Computed values

Crystal; System; Theory; Remark; Result
corundum (Al2O3); Al-site C, charge +3, C1 but nearly C3 symmetry, local vibrational mode: the 2nd highest of 3; r²SCAN; its lab check passed, but had no case like this; "isotope shift of the harmonic wavenumber (¹³C in place of ¹²C at the defect's C) -40.3 cm-1; isotope shift of the harmonic wavenumber (¹⁸O in place of ¹⁶O at an O 1.30 Å from the defect's C) -10.3 cm-1"
OH adsorbed on Al/Co-terminated CoAl(110); slab cell with a surface area of 0.91 nm²; rev-vdW-DF2; the surface itself rearranges; "work function (17.6 per nm²) 2.90 eV; mean Bader charge per adsorbate (17.6 per nm²) -0.83 e"
OSiO adsorbed on Al-terminated Al3Ta(110); -; rev-vdW-DF2; this method missed its lab check; formation energy (against H2O(g), SiH4(g) and H2(g)) -3.07 eV
amorphous indium zinc oxide with an atomic In:Zn ratio of 1:3; "Zn atom (neighbours O at 1.87, 1.95 and 2.02 Å; H at 1.64 Å; nearest metal Zn at 2.75 Å; 1.64 Å from the defect) at an O vacancy holding one H (charge +1; as H on metal; the missing O was bonded to 4 Zn; nearest metals Zn at 1.7 Å, Zn at 2.0 Å, Zn at 2.4 Å, Zn at 2.6 Å and Zn at 3.4 Å)"; HSE06 ΔSCF on r²SCAN geometries; "not checked against measurements; a learned potential made the glass; includes a lasting rearrangement of the glass; without the cell's charged background, about 0.2 eV higher per unit of positive charge"; core-level Zn 2p binding-energy shift (relative to its element's mean in the defect-free film) 0.08 eV
surface reaction CHCC_ads → CHC_ads + C_ads over Mo(111); -; optB88-vdW//rev-vdW-DF2; the same calculation in rev-vdW-DF2 missed its lab check; activation barrier from the adsorbed reactant 1.08 eV
Ru(0001), with a quarter layer of O in hcp hollows (2×2); "C atom (bonded to 2 H and C, and to Ru of the surface; one of 2 alike) of intact adsorbed C2H4, coverage 0.99 per nm²"; r²SCAN ΔSCF on r²SCAN+rVV10 geometries; not checked against measurements; "core-level C 1s binding-energy shift (relative to C bonded to 2 H and C in gaseous C2H4, after adding the adsorbate-free surface's work function) -2.13 eV; initial-state part of the C 1s shift (relative to C bonded to 2 H and C in gaseous C2H4, after adding the adsorbate-free surface's work function) 1.33 eV; final-state (screening) part of the C 1s shift (relative to C bonded to 2 H and C in gaseous C2H4, after adding the adsorbate-free surface's work function) -3.46 eV"
barium-doped ZrO2 in the polar Pca2_1 phase, Ba on 3.12% of cation sites with compensating V_O on 1.56% of O sites; (111) film, +1% biaxial strain, Zr31BaO63 SQS cell, single domain, axis 1 = long axis, axis 3 ∥ P (fluorite reference); PBEsol; not checked against measurements; "piezoelectric constant e33 -1.42 C/m²; piezoelectric constant e31 -1.80 C/m²; piezoelectric constant e32 -1.95 C/m²; piezoelectric constant e15 -0.34 C/m²; piezoelectric constant e24 0.68 C/m²"
the gas-phase reaction SnH2(NMe2)2 → SnH2(NMe2) + NMe2; -; ωB97M(2)//PBE0-D3(BJ); not checked against measurements; bond dissociation enthalpy at 298 K 252.3 kJ/mol